PBEsol ΔSCF on r2SCAN+rVV10 geometries predicts that a surface Si atom (bonded to 3 N, and to F of the adsorbate; 2.1 Å below the adsorbate-free surface's top heavy atom) beside reacted WF6 (split into F5W (on N) and F (on Si)) on amorphous Si3N4 terminated with 4.3 F and 4.3 NH per nm² (surface coverage 0.86 nm⁻²) (remark: its lab check passed, but had no case like this; one small patch, and a learned potential made the glass; the surface is metastable, as it has a lower form; other products may be lower) has a BE(Si 2p3/2) relative to E_vac of the surface prior to adsorption (single-line experimental calibration) of 107.05 eV and a Si 2p3/2 relative binding energy (substrate line set to zero) of 0.19 eV.

RPBE ΔSCF on r2SCAN+rVV10 geometries predicts that a surface Si atom (bonded to 2 Si and 4 Ti, and to Si of the adsorbate; 0.1 Å below the adsorbate-free surface's top heavy atom; one of 2 alike) beside reacted SiBr4 (split into Br2Si (on Si and Ti) and 2 × Br (on Ti)) on clean C54-TiSi2(001) (surface coverage 0.64 nm⁻²) (remark: its lab check passed, but had no case like this; the thin slab distorts; the surface is metastable, as it has a lower form; other products may be lower) has a binding energy of the Si 2p3/2 photoemission line (zero at the Fermi level, calibrated using one measured line) of 99.18 eV and a Si 2p3/2 relative binding energy (substrate line set to zero) of 0.10 eV.

PBEsol ΔSCF on r2SCAN+rVV10 geometries predicts that a surface Si atom (bonded to 3 Si, and to N of the adsorbate; 1.4 Å below the adsorbate-free surface's top heavy atom) beside reacted Ta(NMe2)5 (split into C8H24FN4Ta (with F from the slab, with no bond to the surface) and C2H6N (on Si)) on Si(100)-(2×1), with one F on each dimer atom (coverage 0.85 per nm²) (remark: its lab check passed, but had no case like this; other products may be lower; less sure, as electrons probably drifted into a level that the hole pulls down) has a BE(Si 2p3/2) relative to E_vac of the surface prior to adsorption (single-line experimental calibration) of 106.20 eV and a Si 2p3/2 relative binding energy (substrate line set to zero) of 0.56 eV.

r2SCAN ΔSCF on r2SCAN+rVV10 geometries predicts that a Si atom (in a molecule with no bond to the surface; bonded to 4 O) of intact adsorbed Si(OEt)4 on hydroxylated α-Al2O3(0001), with 15.3 bridging OH per nm² (coverage 0.73 per nm²) (remark: its lab check passed, but had no case like this) has a BE(Si 2p3/2) relative to E_vac of the surface prior to adsorption (single-line experimental calibration) of 107.05 eV.